Calculated properties

formula & case & theory & result \\
\hline
the reactant complex of the gas-phase oxidative addition CoCl2 + CH4 → CoH(CH3)Cl2 & quartet & ωB97X-D3(BJ) & S$_{rel}$ (298 K, 1 bar, separated reactants as zero) -84.3 J/(mol K); Σq_Hirshfeld (atoms of reactant 1) -0.13 e; net spin population on the first reactant fragment 2.96 \\
the reactant complex of the gas-phase ligand exchange InCl3 + Ga(CH3)3 → In(CH3)Cl2 + Ga(CH3)2Cl & singlet & ωB97X-D3(BJ) & S$_{rel}$ (298 K, 1 bar, separated reactants as zero) -135.5 J/(mol K); Σq_Hirshfeld (atoms of reactant 1) -0.24 e \\
reactant adduct of the vapor-phase abstraction step SnCl$_2$ + CH$_3$ → SnCl + CH$_3$Cl & doublet & ωB97X-D3(BJ) & S$_{rel}$ (298 K, 1 bar, separated reactants as zero) -135.2 J/(mol K); length of the additional Sn-C bond between the two reactants 2.14 Å; Mayer bond order of the additional Sn–C bond between the two reactants 1.03; Σq_Hirshfeld (atoms of reactant 1) 0.02 e; net spin population on the first reactant fragment 0.81 \\
product complex of the gas-phase ligand exchange ScCp2Cl + GeH4 → ScHCp2 + GeH3Cl & singlet & ωB97X-D3(BJ) & S$_{rel}$ (298 K, 1 bar, separated reactants as zero) -156.5 J/(mol K); length of the additional Sc-Ge bond between the two reactants 2.89 Å; Mayer bond order of the additional Sc–Ge bond between the two reactants 0.42; length of the additional Sc-H bond between the two reactants 2.00 Å; Mayer bond order of the additional Sc–H bond between the two reactants 0.32; Σq_Hirshfeld (atoms of reactant 1) -0.01 e \\
an intermediate of the gas-phase ligand exchange Rh(hfac)(CO)2 + AlH(CH3)2 → RhH(CO)2 + Al(hfac)(CH3)2 & singlet, with both the old and the new bonds; hfac: hexafluoroacetylacetonate & ωB97X-D3(BJ) & S$_{rel}$ (298 K, 1 bar, separated reactants as zero) -169.3 J/(mol K); length of the additional Rh-Al bond between the two reactants 2.63 Å; Mayer bond order of the additional Rh–Al bond between the two reactants 0.31; Σq_Hirshfeld (atoms of reactant 1) 0.07 e \\
reactant complex (RC) for the ligand-exchange reaction GeH(CH$_3$)$_3$ + Al(CH$_3$)$_3$ → Ge(CH$_3$)$_4$ + AlH(CH$_3$)$_2$ in the gas phase & singlet & ωB97X-D3(BJ) & S$_{rel}$ (298 K, 1 bar, separated reactants as zero) -152.1 J/(mol K); length of the additional Ge-Al bond between the two reactants 3.22 Å; Mayer bond order of the additional Ge–Al bond between the two reactants 0.12; Σq_Hirshfeld (atoms of reactant 1) 0.19 e \\
the product complex of the gas-phase abstraction RuH2(PF3)4 + NH2 → RuH(PF3)4 + NH3 & doublet & ωB97X-D3(BJ) & S$_{rel}$ (298 K, 1 bar, separated reactants as zero) -111.7 J/(mol K); Σq_Hirshfeld (atoms of reactant 1) 0.02 e; net spin population on the first reactant fragment 0.88 \\
the reactant complex of the gas-phase protolysis TiCpCl3 + HCOOH → Ti(HCOO)Cl3 + CpH & singlet & ωB97X-D3(BJ) & S$_{rel}$ (298 K, 1 bar, separated reactants as zero) -162.2 J/(mol K); Σq_Hirshfeld (atoms of reactant 1) 0.02 e \\
the product complex of the gas-phase abstraction Ir(Me-amd)(CO)2 + O → Ir(CH3NC(CH3)NCH2)(CO)2 + OH & triplet; Me-amd: N,N'-dimethylacetamidinate & ωB97X-D3(BJ) & S$_{rel}$ (298 K, 1 bar, separated reactants as zero) -125.1 J/(mol K); length of the additional Ir-O bond between the two reactants 2.10 Å; Mayer bond order of the additional Ir–O bond between the two reactants 0.74; Σq_Hirshfeld (atoms of reactant 1) 0.40 e; net spin population on the first reactant fragment 1.77 \\
the reactant complex of the gas-phase oxygen transfer NiCl2 + N2O → NiOCl2 + N2 & triplet & ωB97X-D3(BJ) & S$_{rel}$ (298 K, 1 bar, separated reactants as zero) -111.7 J/(mol K); Σq_Hirshfeld (atoms of reactant 1) -0.16 e; net spin population on the first reactant fragment 1.96 \\
product complex of the gas-phase abstraction Cu(acac)2 + NH2 → Cu(CH3C(O)CHC(CH2)O)(acac) + NH3 & triplet; acac: acetylacetonate & ωB97X-D3(BJ) & S$_{rel}$ (298 K, 1 bar, separated reactants as zero) -117.9 J/(mol K); length of the additional Cu-N bond between the two reactants 2.33 Å; Mayer bond order of the additional Cu–N bond between the two reactants 0.17; Σq_Hirshfeld (atoms of reactant 1) 0.02 e; net spin population on the first reactant fragment 2.00 \\
the product complex of the gas-phase ligand exchange RuCl2(CO)3 + Zn(C2H5)2 → Ru(C2H5)Cl(CO)3 + Zn(C2H5)Cl & singlet & ωB97X-D3(BJ) & S$_{rel}$ (298 K, 1 bar, separated reactants as zero) -193.2 J/(mol K); length of the additional Cl-Zn bond between the two reactants 2.33 Å; Mayer bond order of the additional Cl–Zn bond between the two reactants 0.51; Σq_Hirshfeld (atoms of reactant 1) -0.05 e \\
product complex of the gas-phase protolysis Cu(hfac)(cod) + HI → Cu(cod)I + Hhfac & singlet; Hhfac: hexafluoroacetylacetone (enol), cod: 1,5-cyclooctadiene, hfac: hexafluoroacetylacetonate & ωB97X-D3(BJ) & S$_{rel}$ (298 K, 1 bar, separated reactants as zero) -142.2 J/(mol K); Σq_Hirshfeld (atoms of reactant 1) 0.28 e \\
reactant complex of the gas-phase abstraction Ti(CH3CH(CH3)O)4 + H → Ti(CH3CH(CH2)O)(CH3CH(CH3)O)3 + H2 & doublet & ωB97X-D3(BJ) & S$_{rel}$ (298 K, 1 bar, separated reactants as zero) -69.2 J/(mol K); Σq_Hirshfeld (atoms of reactant 1) -0.04 e; net spin population on the first reactant fragment 0.07 \\
intermediate in the gas-phase protonolysis reaction W(NH$_2$)$_3$Cl$_2$ + NH$_3$ → W(NH$_2$)$_4$Cl + HCl & doublet, whose only reacting bonds are the old H-N and the new W-N, off the path & ωB97X-D3(BJ) & S$_{rel}$ (298 K, 1 bar, separated reactants as zero) -151.6 J/(mol K); Σq_Hirshfeld (atoms of reactant 1) -0.19 e; net spin population on the first reactant fragment 0.97 \\
Ru(OH)Cl(CO)$_3$···H$_2$O precursor complex on the gas-phase protolysis pathway to Ru(OH)$_2$(CO)$_3$ + HCl & singlet & ωB97X-D3(BJ) & S$_{rel}$ (298 K, 1 bar, separated reactants as zero) -156.4 J/(mol K); length of the additional O-H bond between the two reactants 1.73 Å; Mayer bond order of the additional O–H bond between the two reactants 0.15; Σq_Hirshfeld (atoms of reactant 1) -0.09 e \\